First-principles data

Ho(10-10) on top of KF(100) | r2SCAN+rVV10 | shortest interatomic distance across the interface 2.25 Å | dipole-induced potential shift at the interface 3.47 eV
ZrB2(10-11) on top of AlN(10-10), fit 3 | r2SCAN+rVV10 | shortest interatomic distance across the interface 1.46 Å | dipole-induced potential shift at the interface 0.554 eV
Hf(10-10) on top of MgCN2(01-12) | r2SCAN+rVV10 | shortest interatomic distance across the interface 2.21 Å | dipole-induced potential shift at the interface 1.17 eV
Pt(110) on top of B6As(01-12) | r2SCAN+rVV10 | shortest interatomic distance across the interface 2.06 Å | dipole-induced potential shift at the interface 0.326 eV
V(110) on top of AlN(11-20), fit 2 | r2SCAN+rVV10 | shortest interatomic distance across the interface 1.98 Å | dipole-induced potential shift at the interface 1.64 eV
C2/m Nb6C5(021) on Fm-3m LiF(100) | r2SCAN+rVV10 | shortest interatomic distance across the interface 2.26 Å | dipole-induced potential shift at the interface 1.30 eV
YGa2(10-11) on top of perovskite CaSnO3(001) | r2SCAN+rVV10 | shortest interatomic distance across the interface 1.93 Å | dipole-induced potential shift at the interface 0.611 eV
Fe4N(100) on top of rhombohedral LaAlO3(01-12) | r2SCAN+rVV10 | shortest interatomic distance across the interface 1.96 Å
Mo2N(100) on top of AgCuS(010) | r2SCAN+rVV10 | shortest interatomic distance across the interface 1.89 Å | dipole-induced potential shift at the interface -1.35 eV
PtSe2(0001) on top of hexagonal ZnS(10-10) [4H polytype], fit 3 | r2SCAN+rVV10 | shortest interatomic distance across the interface 2.62 Å | dipole-induced potential shift at the interface -0.583 eV
TiAl(110) on top of cubic ZnS(110) | r2SCAN+rVV10 | shortest interatomic distance across the interface 2.39 Å | dipole-induced potential shift at the interface -0.308 eV
TiH2(101) on top of AlN(0001)A, fit 2 | r2SCAN+rVV10 | shortest interatomic distance across the interface 1.74 Å | dipole-induced potential shift at the interface -0.190 eV
HfTe2(0001) on top of rhombohedral Al2O3(0001) | r2SCAN+rVV10 | shortest interatomic distance across the interface 3.13 Å | dipole-induced potential shift at the interface -0.531 eV
Pm-3m MgAu(100) on Pmc21 AlGaN2(010) [wurtzite (10-10)] | r2SCAN+rVV10 | shortest interatomic distance across the interface 2.30 Å | dipole-induced potential shift at the interface -0.830 eV
Zn(0001) on top of cubic C(111) | r2SCAN+rVV10 | shortest interatomic distance across the interface 2.11 Å
VB2(10-12) on top of TaN(11-20) [P-62m] | r2SCAN+rVV10 | shortest interatomic distance across the interface 1.56 Å
FePt(100) on top of rhombohedral LaAlO3(10-14) | r2SCAN+rVV10 | shortest interatomic distance across the interface 2.01 Å | dipole-induced potential shift at the interface 0.156 eV
BP(110) on top of SrSi6N8(110) | r2SCAN+rVV10 | shortest interatomic distance across the interface 1.49 Å
monoclinic MoO2(10-1) on top of rhombohedral LaAlO3(0001) | r2SCAN+rVV10 | shortest interatomic distance across the interface 1.91 Å | dipole-induced potential shift at the interface 1.98 eV
HfSiS(001) on top of rhombohedral Al2O3(0001), fit 2 | r2SCAN+rVV10 | shortest interatomic distance across the interface 2.50 Å | dipole-induced potential shift at the interface -0.346 eV
LaRu2(100) on top of cubic ZnS(100), fit 2 | r2SCAN+rVV10 | shortest interatomic distance across the interface 2.37 Å | dipole-induced potential shift at the interface -3.58 eV
bcc W(110) on top of SrTiO3(110) | r2SCAN+rVV10 | shortest interatomic distance across the interface 2.02 Å | dipole-induced potential shift at the interface 0.979 eV
MoP(10-10) on top of CdO(100) | r2SCAN+rVV10 | shortest interatomic distance across the interface 1.73 Å | dipole-induced potential shift at the interface 2.23 eV
Mo(100) on top of MgO(100) | r2SCAN+rVV10 | shortest interatomic distance across the interface 2.39 Å | dipole-induced potential shift at the interface 1.96 eV
P63/mmc C(0001) on P63mc AlN(10-10) | r2SCAN+rVV10 | shortest interatomic distance across the interface 3.02 Å | dipole-induced potential shift at the interface -0.628 eV
PdTe(0001) on top of rhombohedral Ga2O3(0001) | r2SCAN+rVV10 | shortest interatomic distance across the interface 2.23 Å | dipole-induced potential shift at the interface -0.445 eV
Pm-3m TmTl(110) on Fm-3m SrO(100), fit 2 | r2SCAN+rVV10 | shortest interatomic distance across the interface 2.19 Å | dipole-induced potential shift at the interface 3.46 eV
1T'-MoTe2(001) on top of Li2Te(110), fit 2 | r2SCAN+rVV10 | shortest interatomic distance across the interface 3.08 Å | dipole-induced potential shift at the interface 0.166 eV
Cr(100) on top of VN(100) | r2SCAN+rVV10 | shortest interatomic distance across the interface 1.95 Å | contact potential difference 0.0229 eV
tetragonal ZrO2(001) on top of Cu3TaS4(100) | r2SCAN+rVV10 | shortest interatomic distance across the interface 2.06 Å
R-3c Ni3C(01-12) on P63mc AlN(10-10) | r2SCAN+rVV10 | shortest interatomic distance across the interface 1.92 Å | dipole-induced potential shift at the interface 0.382 eV
P63/mmc Ru(10-10) on I41/a BaWO4(001), fit 2 | r2SCAN+rVV10 | shortest interatomic distance across the interface 2.02 Å | dipole-induced potential shift at the interface 1.07 eV